[r2SCAN] B-ditantalum pentoxide (C2/c), F_{O} defect, on the 8f site with 2 Ta neighbours at a mean 1.92 Å: Bader charge of the F atom in charge state +1 = -0.75 e
[binary-encounter-Bethe (BEB) theory on Hartree-Fock orbitals with an ωB97M-V threshold] gaseous Ni(CO)2, name: dicarbonylnickel (remark: not checked against measurements; its ionization threshold is unsure; Hartree-Fock's electronic state may differ from DFT's): total electron ionization cross section at 50 eV = 7.11 Å², total electron ionization cross section at 70 eV = 8.18 Å², total electron ionization cross section at 100 eV = 8.66 Å², total electron ionization cross section at 200 eV = 8.00 Å², total electron ionization cross section at 500 eV = 5.45 Å², total electron ionization cross section at 1000 eV = 3.54 Å²
[HSE06] monoclinic zirconium(IV) oxide (P2_1/c), interstitial Ga diffusion, path: the lowest for long-range travel along one line, charge +1 (remark: a rival form or path lies close; not checked against measurements): activation volume for migration (positive when the barrier increases with pressure) = 8.5 Å³, slope of migration energy vs. tensile biaxial strain in the (001) plane = 46 meV/%, change in migration barrier per unit tensile strain, uniaxial stress along [100] = 75 meV/%
[LDA on r²SCAN+rVV10 geometries] a free-standing (111) film of 2 cation layers cut from polar orthorhombic (Pca21) Hf0.5Zr0.5O2, polar axis c, Hf and Zr in alternate planes, with 4 H2O taken up on each face per 45 Å² cell (remark: the same calculation in r2SCAN+rVV10 missed its lab check; includes the effect of the field from its faces' net charge): E_ads per H2O on the clean slab (negative if exothermic) = -1.525 eV
[optB88-vdW//rev-vdW-DF2] splitting of adsorbed cyclo[CH(SiH)CHCHCHCH] into surface-bound Cp and SiH fragments on the IrSi(011) slab terminated by silicon (cell edges b < a < c) (remark: the same calculation in rev-vdW-DF2 missed its lab check; the saddle has no imaginary mode on a rigid slab): forward activation barrier from the adsorbed reactant = 0.57 eV
[ωB97M-V//ωB97X-D3(BJ)] removal of OH from gaseous GeCl2(OH)2 to leave GeCl2(OH) (remark: not checked against measurements): ΔE_diss(0 K) = 4.20 eV
[HSE06] sapphire (aluminum(III) oxide), Co_{i} defect, net spin 3 μB at charge +2 and 2 μB at charge +1 (remark: such values missed their lab check): emission linewidth at 0 K for electron capture by the +2 charge state = 0.77 eV, FWHM at 0 K of the luminescence from hole capture by a centre of charge +1 = 0.78 eV
[HSE06 (partly with r²SCAN force constants) + T-matrix and Boltzmann transport] ZnInGaO4 (IGZO) (R3m), Ca_{Zn} defect, ordered model, neutral, 1e20 defects/cm³, 300 K, relaxation-time approximation (remark: the same calculation in r2SCAN missed its lab check; the real, disordered material conducts heat much less well): upper cutoff frequency for 50% of the cumulative phonon thermal conductivity = 1.7 THz, phonon mean free path at 50% cumulative thermal conductivity = 170 nm
[harmonic transition-state theory on RPBE//rev-vdW-DF2] CHCN* dissociation into CH* and CN* on Mo(110): log10 of the forward rate coefficient in s⁻¹ at 200 °C = 8.9, log10 of the forward rate coefficient in s⁻¹ at 300 °C = 9.7, log10 of the forward rate coefficient in s⁻¹ at 400 °C = 10.3, common logarithm of the rate constant of the back reaction in s⁻¹ per site, at 300 °C and unit coverages = 0.7
[B2GP-PLYP-D3(BJ)//ωB97X-D3(BJ)] gas-phase dissociative electron attachment e⁻ + NiCpF → NiF + Cp⁻ (remark: not checked against measurements): 0 K thermochemical threshold energy = 1.37 eV
[r2SCAN] BAs (F-43m), coherent twin boundary on (111), a rotation twin, under 2% tensile biaxial strain in the plane (remark: not checked against measurements): fault energy per unit area = 39.0 mJ/m²
[r²SCAN+rVV10] Hf2Si2O5N2 in the amorphous state, reaction Si-O + H2O → Si-OH + H-O of one molecule with one Si-O bond, at one 1.7 Å bond picked as typical, with the attacked Si bonded to 3 O and 1 N, and the leaving O to 2 Si and 1 Hf at angles of 121° and 127° to the bond (remark: a learned potential made the glass): calculated zone-centre energy gap of the cell prior to the molecule's arrival = 3.23 eV, calculated Γ-point band gap of the supercell in the pre-reaction complex = 3.28 eV, calculated supercell bandgap at the Γ point in the transition state = 3.24 eV, calculated supercell band gap at Γ in the product state = 3.19 eV